DFT results

At the r2SCAN on HSE06 geometries level, the (F_O–Hf_Al) defect complex in sapphire (Al2O3) (charge -1, spin 1/2, about C1 symmetry, nucleus: O with 4 Al at 1.87 to 2.01 Å, 3.32 Å from the atom with the most spin) (remark: in a test radical the isotropic part was over 25% off the all-electron value) shows a ¹⁷O Fermi contact term of -49.7 MHz and an anisotropic part b of the ¹⁷O hyperfine interaction (A∥ = a_iso + 2b) of -6.61 MHz. At the PBEsol on HSE06 geometries level, the point defect Co_Zr in baddeleyite (O2Zr) (charge +1, spin 2, about C1 symmetry, nucleus: O with 1 Co at 2.19 Å and 2 Zr at 2.25 to 2.28 Å, 2.19 Å from the atom with the most spin) (remark: a lower, rearranged state exists; the ground state is unsure; another electronic state than HSE06's) shows a ¹⁷O Fermi contact term of -17.9 MHz, an anisotropic part b of the ¹⁷O hyperfine interaction (A∥ = a_iso + 2b) of -17.4 MHz, a nuclear quadrupole coupling constant of ¹⁷O of -7.23 MHz and a site spin magnetisation (Voronoi-cell integration) of 0.713 electrons. At the DD-PBE0 on HSE06 geometries level, the (W_Hf–V_Zr) defect complex in HfO4Zr (space group Pc) (polar orthorhombic phase, Hf and Zr in alternate (001) planes, charge -1, spin 1/2, about C1 symmetry, nucleus: O with 2 Hf at 2.16 to 2.29 Å, 2 Zr at 2.18 to 2.27 Å and 1 O at 2.22 Å, 2.22 Å from the atom with the most spin) (remark: this charge is never the stable one) shows a ¹⁷O Fermi contact term of -48.3 MHz, an anisotropic part b of the ¹⁷O hyperfine interaction (A∥ = a_iso + 2b) of -28.7 MHz, a nuclear quadrupole coupling constant of ¹⁷O of -2.42 MHz and a site spin magnetisation (Voronoi-cell integration) of 0.169 electrons. According to r2SCAN on HSE06 geometries, Si on Hf's site next to W on Hf's site in monoclinic HfO2 (space group P21/c) (charge 0, spin 1, about C1 symmetry, nucleus: O with 1 W at 2.03 Å and 2 Hf at 2.05 to 2.14 Å, 2.03 Å from the atom with the most spin) (remark: in a test radical the isotropic part was over 25% off the all-electron value) has a ¹⁷O Fermi contact term of -4.84 MHz and an anisotropic part b of the ¹⁷O hyperfine interaction (A∥ = a_iso + 2b) of -2.42 MHz. According to DD-PBE0 on HSE06 geometries, the (N_O–Ti_Mg) defect complex in rock-salt MgO (charge -1, spin 1, about C2 symmetry, nucleus: O with 6 Mg at 2.06 to 2.14 Å, 4.71 Å from the atom with the most spin, mean of 2 alike) has a ¹⁷O Fermi contact term of -0.76 MHz, an anisotropic part b of the ¹⁷O hyperfine interaction (A∥ = a_iso + 2b) of -0.15 MHz, a nuclear quadrupole coupling constant of ¹⁷O of 0.46 MHz and a site spin magnetisation (Voronoi-cell integration) of 0.001 electrons. At the DD-PBE0 on HSE06 geometries level, Fe on Hf's site in HfSiO4 (space group I41/amd) (charge 0, spin 3, about C1 symmetry, nucleus: O with 1 Si at 1.64 Å, 1 Fe at 2.11 Å and 1 Hf at 2.24 Å, 2.11 Å from the atom with the most spin) (remark: the ground state is unsure) shows a ¹⁷O Fermi contact term of -11.4 MHz, an anisotropic part b of the ¹⁷O hyperfine interaction (A∥ = a_iso + 2b) of -1.36 MHz, a nuclear quadrupole coupling constant of ¹⁷O of 4.07 MHz and a site spin magnetisation (Voronoi-cell integration) of 0.088 electrons. According to r2SCAN on HSE06 geometries, the (N_O–Li_i) defect complex in α-quartz O2Si (space group P3221) (charge -1, spin 1/2, about C1 symmetry, nucleus: O with 2 Si at 1.61 to 1.63 Å, 3.29 Å from the atom with the most spin) (remark: this charge is never the stable one; in a test radical the isotropic part was over 25% off the all-electron value) has a ¹⁷O Fermi contact term of -18.6 MHz and an anisotropic part b of the ¹⁷O hyperfine interaction (A∥ = a_iso + 2b) of -2.41 MHz. According to HSE06, F on O's site next to interstitial H in ZrSiO4 (space group I41/amd) (charge -1, spin 1/2, about C1 symmetry, nucleus: O with 1 Si at 1.65 Å and 2 Zr at 2.17 to 2.25 Å, 4.49 Å from the atom with the most spin) has a ¹⁷O Fermi contact term of -6.25 MHz, an anisotropic part b of the ¹⁷O hyperfine interaction (A∥ = a_iso + 2b) of -0.35 MHz, a site spin magnetisation (Voronoi-cell integration) of 0.002 electrons, a site-projected net spin of s character (PAW sphere) of 0.001 electrons and an integrated p spin density inside the atomic PAW sphere of 0.001 electrons. At the DD-PBE0 on HSE06 geometries level, the point defect Fe_La in hexagonal La2O3 (charge +2, spin 7/2, about Cs symmetry, nucleus: O with 1 Fe at 1.91 Å and 3 La at 2.48 to 2.62 Å, 1.91 Å from the atom with the most spin, mean of 2 alike) shows a ¹⁷O Fermi contact term of -6.93 MHz, an anisotropic part b of the ¹⁷O hyperfine interaction (A∥ = a_iso + 2b) of -0.95 MHz, a nuclear quadrupole coupling constant of ¹⁷O of -1.77 MHz and a site spin magnetisation (Voronoi-cell integration) of 0.195 electrons. At the HSE06 level, the (Si_Y–Si_Y) defect complex in cubic O3Y2 (charge +1, spin 1/2, on the Y site with 6 O at a mean 2.28 Å and the Y site with 6 O at a mean 2.28 Å, about C1 symmetry, nucleus: O with 4 Y at 2.20 to 2.33 Å, 3.99 Å from the atom with the most spin) (remark: this charge is never the stable one) shows a ¹⁷O Fermi contact term of -13.6 MHz, an anisotropic part b of the ¹⁷O hyperfine interaction (A∥ = a_iso + 2b) of -2.50 MHz, a nuclear quadrupole coupling constant of ¹⁷O of -0.72 MHz, an asymmetry parameter η of 0.43, a site spin magnetisation (Voronoi-cell integration) of 0.056 electrons and a site-projected net spin of s character (PAW sphere) of 0.002 electrons. According to DD-PBE0 on HSE06 geometries, the (Al_Si–P_Si) defect complex in N2OSi2 (space group Cmc21) (charge +1, spin 1/2, about C1 symmetry, nucleus: O with 2 Si at 1.61 to 1.64 Å, 2.65 Å from the atom with the most spin) has a ¹⁷O Fermi contact term of -11.9 MHz, an anisotropic part b of the ¹⁷O hyperfine interaction (A∥ = a_iso + 2b) of -4.41 MHz, a nuclear quadrupole coupling constant of ¹⁷O of -5.21 MHz and a site spin magnetisation (Voronoi-cell integration) of 0.023 electrons. According to PBEsol on HSE06 geometries, the (N_O–Ti_In) defect complex in bixbyite In2O3 (space group Ia-3) (charge +3, spin 1/2, on the In site with 6 O at a mean 2.19 Å, about C1 symmetry, nucleus: O with 1 N at 1.34 Å and 1 Ti at 1.98 Å, 1.34 Å from the atom with the most spin) has a ¹⁷O Fermi contact term of -11.2 MHz, an anisotropic part b of the ¹⁷O hyperfine interaction (A∥ = a_iso + 2b) of -44.4 MHz, a nuclear quadrupole coupling constant of ¹⁷O of -8.70 MHz and a site spin magnetisation (Voronoi-cell integration) of 0.269 electrons. At the DD-PBE0 on HSE06 geometries level, the (S_O–V_Ga) defect complex in monoclinic Ga2O3 (charge 0, spin 1/2, on the Ga site with 4 O at a mean 1.84 Å and the O site with 3 Ga at a mean 1.87 Å, about C1 symmetry, nucleus: O with 3 Ga at 1.92 to 1.98 Å, 2.4 Å from the atom with the most spin) (remark: a lower, rearranged state exists) shows a ¹⁷O Fermi contact term of -117 MHz, an anisotropic part b of the ¹⁷O hyperfine interaction (A∥ = a_iso + 2b) of -33.9 MHz and a site spin magnetisation (Voronoi-cell integration) of 0.206 electrons.